Simulation summary

crystal, method, remark, migration barrier of the pair of substitutional P and a vacancy on Ir sites (along [1-10]) [eV], migration barrier of the pair of substitutional P and a vacancy on Ir sites (along [11-2]) [eV]
P diffusion along the Σ3(111)[1-10] symmetric tilt GB in fcc Ir, r2SCAN, this method missed its lab check, 1.58, 1.58